Simulation summary

optB88-vdW gives InGaMgO$_4$ (space group R3m) ((0001) plane strained biaxially by -0.8%) a strain energy per atom of 1.014 meV/atom and an average in-plane stress (tensile positive) of -2.035 GPa.

r2SCAN+rVV10 predicts that MgY$_2$ (space group I4/mmm) has an average volume per atom of 29 A^3/atom.

hybrid DFT (HSE06) predicts that Pt$_3$Al (space group Cmmm) has a computed energy band gap of 0.0 eV.

MACE-MPA-0 (machine-learned potential) gives La$_2$Sc$_4$P$_2$S (space group Cm) (remark: without LO-TO splitting) a maximum zone-center phonon frequency (no LO-TO splitting) of 324 cm^-1.

DFT (PBEsol) gives CsCuAs (space group C2/m) (ε$_{biax}$ = -1.5% in the (100) plane, all other strains zero) (remark: doubtful: the k-mesh, or the interpolation on it, may be too coarse) a strain energy per atom of 2.972 meV/atom and an average in-plane stress (tensile positive) of -1.017 GPa.

DFT (r2SCAN) predicts that HfFe$_4$Al$_8$ (space group I4/mmm) (at p = 5 GPa) has a K$_0$ of 157 GPa.

GFN1-xTB (tight binding) predicts that SiSn (space group F$\bar{4}$3m) has an average volume per atom of 27 A^3/atom.

PET-OMat-S (machine-learned potential) predicts that Sc$_4$Zr$_2$Al$_2$SiC (space group I4/mmm) (-1.2% axial strain in the [100] direction) has a strain energy per atom of 1.080 meV/atom and a σ$_{uniaxial}$ (tensile > 0) of -1.388 GPa.

DFT (PBEsol) gives Rb8AgAuBr6 (space group Immm) (remark: doubtful) a m$_e$* of 0.56 m_e.

DFT (PBEsol) gives V2FePt9 (space group P4/mmm) a ΔH$_f$ of -0.4 eV per atom.

rSCAN gives ZnSe$_2$ (space group Fm$\bar{3}$m) an average volume per atom of 21 A^3/atom.

rMGGAC predicts that Au$_2$InBi (space group P4/mmm) (-0.75% axial strain in the [100] direction) has a computed energy band gap of 0.0 eV.

DFT (PBEsol) predicts that Fe$_7$Ga$_3$ (space group C2/m) has a near-Fermi-level density of states (DOS, window half-width ≈ 0.2 eV) of 0.628 states/eV per atom, a spin polarization around the Fermi energy of -39.10 %, a Hill-averaged shear modulus G$_H$ of 64.82 GPa, a modulus of elasticity (Hill average) of 173.9 GPa, a maximum local spin moment of 2.323 μ_B and a Hill-averaged Poisson ratio of 0.341.

TASK predicts that LaNiO6Br (space group P312) (spins up-up-down) has a magnetic moment per atom of 0.1 μB/atom.

DFT (r2SCAN) gives MgBe$_3$SeTe$_3$ (space group Amm2) a computed energy band gap of 1.9 eV.

WC predicts that Ag6O2ClBr (space group Cmmm) has a Hill-averaged shear modulus G$_H$ of 6.53 GPa, a modulus of elasticity (Hill average) of 19.09 GPa, a Hill-averaged Poisson ratio of 0.461, a longitudinal sound speed in the polycrystalline material of 3.477 km/s, an aggregate shear-wave velocity V$_S$ of 0.935 km/s and a θ$_D$^el of 122.0 K.

PBEsol+DMFT predicts that CoIn2 (space group Fm-3m) (on the lattice of PdIn2) has a computed energy band gap of 0.0 eV.

DFT (LDA) predicts that Mg2GeSiN4 (space group I-42m) (remark: doubtful: it includes the strain energy of another functional's geometry) has a ΔH$_f$ of -1.2 eV per atom.

B1WC gives Mg$_2$Hg$_2$SSe$_3$ (space group R3m) a computed min. direct gap of 0.901 eV.

optB86b-vdW predicts that Cr$_3$C$_2$ (space group Cmcm) (+1.2% axial strain in the [010] direction) has a computed energy band gap of 0.0 eV. In experiments on unstrained Cr3C2 (Pnma), the band gap is 0 eV (metallic, no gap).

hybrid DFT (HSE06) gives rhombohedral ordered In0.2Ga0.2Al0.6Sb (space group R3m, #160) (+1.5% biaxial strain in the (0001) plane) a computed min. direct gap of 0.730 eV.

TASK predicts that SiS$_2$ (space group I4/mcm) (in the SiSe$_2$ lattice) has a hole effective mass m$_h$* harmonically averaged over directions of 2.337 m_e.

hybrid DFT (HSE06) gives CsSrBi (space group P4/nmm) (at p = 2 GPa) a volume change of -10.31 %.

BEEF-vdW predicts that LaLiIn5 (space group P4/mmm) has an average volume per atom of 27 A^3/atom.